Computed values

Task: estimate the r2SCAN+U result for Mo1 O6 Os1 Sr2 (P2_1/c).
Answer: maximum local magnetic moment 1.50 μ_B and volume magnetization μ0M 0.00 T

Task: estimate the DFT (r2SCAN) result for Mo2ZnGa7 (R-3m) (remark: the magnetic order is undecided).
Answer: maximum local magnetic moment 0.08 μ_B, volume magnetization μ0M 0.03 T, abs((N_↑ − N_↓)/(N_↑ + N_↓)) at EF 16 % and energy advantage of parallel spin alignment over the best alternative arrangement 2 meV per magnetic atom

Q: What does DFT (r2SCAN) give for γ′-tetrairon nitride?
A: The maximum local magnetic moment is 3.12 μ_B, the volume magnetization μ0M is 2.33 T, the abs((N_↑ − N_↓)/(N_↑ + N_↓)) at EF is 60 % and the energy advantage of parallel spin alignment over the best alternative arrangement is 272 meV per magnetic atom.
As measured, Fe4N (Pm-3m) has an ordered moment of 2.01 μB (γ' antiperovskite, for Fe, face-centre site Fe II) and a saturation magnetisation of 1.74 T (298 K).

Task: estimate the r2SCAN+U result for barium chromate(V) (C2/c) (remark: the magnetic order is undecided).
Answer: maximum local magnetic moment 0.77 μ_B, volume magnetization μ0M 0.00 T and energy advantage of parallel spin alignment over the best alternative arrangement -1 meV per magnetic atom

Task: estimate the DFT (r2SCAN) result for Cu5 Ga2 Ni1 S8 (P-42m) (remark: the magnetic order is undecided).
Answer: maximum local magnetic moment 1.04 μ_B, volume magnetization μ0M 0.05 T, abs((N_↑ − N_↓)/(N_↑ + N_↓)) at EF 43 % and energy advantage of parallel spin alignment over the best alternative arrangement 4 meV per magnetic atom

Q: What does DFT (r2SCAN) give for InMo3Se6 (Amm2) (remark: the magnetic order is undecided)?
A: The maximum local magnetic moment is 0.11 μ_B, the volume magnetization μ0M is 0.01 T, the abs((N_↑ − N_↓)/(N_↑ + N_↓)) at EF is 17 % and the energy advantage of parallel spin alignment over the best alternative arrangement is 1 meV per magnetic atom.

Q: What does r2SCAN+U give for Ni5 O8 (R-3m)?
A: The maximum local magnetic moment is 1.67 μ_B, the volume magnetization μ0M is 0.00 T and the energy advantage of parallel spin alignment over the best alternative arrangement is -106 meV per magnetic atom.

Task: estimate the r2SCAN+U result for Al1 O8 W3 (P-1).
Answer: maximum local magnetic moment 0.77 μ_B, volume magnetization μ0M 0.00 T and energy advantage of parallel spin alignment over the best alternative arrangement -74 meV per magnetic atom

Q: What does DFT (r2SCAN) give for Mn5 O18 Ti4 (P-1)?
A: The maximum local magnetic moment is 2.49 μ_B, the volume magnetization μ0M is 0.00 T and the energy advantage of parallel spin alignment over the best alternative arrangement is -13 meV per magnetic atom.

Task: estimate the r2SCAN+U result for Al19CrO30 (P1) (remark: the magnetic order is undecided).
Answer: maximum local magnetic moment 2.40 μ_B, volume magnetization μ0M 0.08 T and energy advantage of parallel spin alignment over the best alternative arrangement -1 meV per magnetic atom

Q: What does r2SCAN+U give for Na2PbNiO4 (C2/m)?
A: The maximum local magnetic moment is 1.71 μ_B, the volume magnetization μ0M is 0.08 T and the energy advantage of parallel spin alignment over the best alternative arrangement is -13.3 meV per magnetic atom.

Q: What does r2SCAN+U give for Mn1 O6 Pd1 Pt2 (P2/m)?
A: The maximum local magnetic moment is 3.39 μ_B, the volume magnetization μ0M is 0.34 T, the abs((N_↑ − N_↓)/(N_↑ + N_↓)) at EF is 84 % and the energy advantage of parallel spin alignment over the best alternative arrangement is 14 meV per magnetic atom.

Task: estimate the r2SCAN+U+rVV10 result for Cl2 S1 W1 (Cmcm).
Answer: maximum local magnetic moment 1.11 μ_B, volume magnetization μ0M 0.00 T and energy advantage of parallel spin alignment over the best alternative arrangement -1.1 meV per magnetic atom

Task: estimate the r2SCAN+U result for Na1 Ni2 O4 (Pmmn) (remark: the magnetic order is undecided).
Answer: maximum local magnetic moment 0.94 μ_B, volume magnetization μ0M 0.00 T and energy advantage of parallel spin alignment over the best alternative arrangement 0.0 meV per magnetic atom

Q: What does r2SCAN+U give for Cu5 O6 (P2/m)?
A: The maximum local magnetic moment is 0.57 μ_B, the volume magnetization μ0M is 0.00 T and the energy advantage of parallel spin alignment over the best alternative arrangement is -12 meV per magnetic atom.

Task: estimate the r2SCAN+U result for O4 Pr1 Ru1 (P2_1/c) (remark: 4f moments left out).
Answer: maximum local magnetic moment 1.50 μ_B, volume magnetization μ0M 0.00 T and energy advantage of parallel spin alignment over the best alternative arrangement -60 meV per magnetic atom

Q: What does DFT (r2SCAN) give for scandium monocarbide (Pmmn)?
A: The maximum local magnetic moment is 0.04 μ_B, the volume magnetization μ0M is 0.03 T and the abs((N_↑ − N_↓)/(N_↑ + N_↓)) at EF is 2 %.

Q: What does r2SCAN+U give for Ge1 O6 Ti1 V1 (P4_2nm)?
A: The maximum local magnetic moment is 0.81 μ_B, the volume magnetization μ0M is 0.00 T and the energy advantage of parallel spin alignment over the best alternative arrangement is -5 meV per magnetic atom.

Task: estimate the DFT (r2SCAN) result for Al1 Fe1 Mn1 Ti1 (F-43m).
Answer: maximum local magnetic moment 3.27 μ_B, volume magnetization μ0M 0.87 T, abs((N_↑ − N_↓)/(N_↑ + N_↓)) at EF 15 % and energy advantage of parallel spin alignment over the best alternative arrangement 126.9 meV per magnetic atom

Q: What does r2SCAN+U give for Cr3 Ni2 O12 Rb2 (P2_13) (remark: the magnetic order is undecided)?
A: The maximum local magnetic moment is 1.69 μ_B, the volume magnetization μ0M is 0.00 T and the energy advantage of parallel spin alignment over the best alternative arrangement is -1 meV per magnetic atom.

Task: estimate the r2SCAN+U result for Fe1 Ge1 O4 Rb2 (I-4).
Answer: maximum local magnetic moment 3.36 μ_B, volume magnetization μ0M 0.00 T and energy advantage of parallel spin alignment over the best alternative arrangement -2 meV per magnetic atom

Q: What does hybrid DFT (HSE06) give for Eu2 O6 Pr1 Ta1 (P2_1/c) (remark: 4f moments left out)?
A: The maximum local magnetic moment is 6.76 μ_B, the volume magnetization μ0M is 0.00 T and the energy advantage of parallel spin alignment over the best alternative arrangement is -1 meV per magnetic atom.

Q: What does r2SCAN+U give for Cr1 Li6 Mg3 O12 Si2 (P1) (remark: the magnetic order is undecided)?
A: The maximum local magnetic moment is 1.53 μ_B, the volume magnetization μ0M is 0.09 T and the energy advantage of parallel spin alignment over the best alternative arrangement is 0.0 meV per magnetic atom.

Q: What does r2SCAN+U give for Na2 Ni5 O10 (C2/m) (remark: the magnetic order is undecided)?
A: The maximum local magnetic moment is 0.95 μ_B, the volume magnetization μ0M is 0.12 T and the energy advantage of parallel spin alignment over the best alternative arrangement is 0.0 meV per magnetic atom.

Q: What does DFT (r2SCAN) give for F3 O3 Ta2 (Pmmn)?
A: The maximum local magnetic moment is 0.16 μ_B, the volume magnetization μ0M is 0.00 T, the abs((N_↑ − N_↓)/(N_↑ + N_↓)) at EF is 0.00 % and the energy advantage of parallel spin alignment over the best alternative arrangement is -10.1 meV per magnetic atom.

Task: estimate the DFT (r2SCAN) result for RbCo2Sb2 (I4/mmm).
Answer: maximum local magnetic moment 1.61 μ_B, volume magnetization μ0M 0.00 T and abs((N_↑ − N_↓)/(N_↑ + N_↓)) at EF 0.00 %

Task: estimate the r2SCAN+U result for Cr1 Mo1 O6 Si1 (P4_2nm).
Answer: maximum local magnetic moment 2.37 μ_B, volume magnetization μ0M 0.00 T and energy advantage of parallel spin alignment over the best alternative arrangement -43 meV per magnetic atom

Q: What does DFT (r2SCAN) give for Cr1 Mo1 O6 Y1 (P1) (remark: the magnetic order is undecided)?
A: The maximum local magnetic moment is 2.27 μ_B, the volume magnetization μ0M is 0.30 T and the energy advantage of parallel spin alignment over the best alternative arrangement is 0.2 meV per magnetic atom.

Task: estimate the r2SCAN+rVV10 result for Ag3 Eu6 Te14 Tl1 (P6_3/mcm) (remark: the magnetic order is undecided).
Answer: maximum local magnetic moment 6.92 μ_B, volume magnetization μ0M 0.00 T and energy advantage of parallel spin alignment over the best alternative arrangement -1 meV per magnetic atom

Task: estimate the r2SCAN+U result for mullite-type BiMn2O5.
Answer: maximum local magnetic moment 3.30 μ_B, volume magnetization μ0M 0.00 T and energy advantage of parallel spin alignment over the best alternative arrangement -3 meV per magnetic atom

Task: estimate the r2SCAN+rVV10 result for Ca2 In1 S3 (P-3m1).
Answer: maximum local magnetic moment 0.21 μ_B, volume magnetization μ0M 0.00 T, abs((N_↑ − N_↓)/(N_↑ + N_↓)) at EF 0.00 % and energy advantage of parallel spin alignment over the best alternative arrangement -5 meV per magnetic atom

Q: What does DFT (r2SCAN) give for F6 Hg1 K1 Zn1 (F-43m) (remark: the magnetic order is undecided)?
A: The maximum local magnetic moment is 0.06 μ_B, the volume magnetization μ0M is 0.02 T, the abs((N_↑ − N_↓)/(N_↑ + N_↓)) at EF is 1 % and the energy advantage of parallel spin alignment over the best alternative arrangement is 2 meV per magnetic atom.